formula  system  functional  remark  result
Ge_In with added H near the a-HfO₂/a-In₃GaZn₂O₈ interface  d_int = 3.3 Å (in a-In₃GaZn₂O₈, from interface #1)  TASK  one site in one model; the glass itself may hold the carrier; its depth differs with its charge; the same calculation in HSE06 missed its lab check  (+2/0) charge transition level above the VBM of amorphous In₃GaZn₂O₈ 1.56 eV
H interstitial near the amorphous Al₂O₃/amorphous In₃GaZn₂O₈ interface  2.5 Å deep in the amorphous In₃GaZn₂O₈ measured from interface #1, number of O bonds 1 for charge +1 e and 1 for charge -1 e  TASK  one site in one model; one charge is only metastable; the glass itself may hold the carrier; the H stays a proton, with its electrons on the stack's own atoms; the same calculation in HSE06 missed its lab check  (+1/-1) charge transition level above the VBM of amorphous In₃GaZn₂O₈ 2.29 eV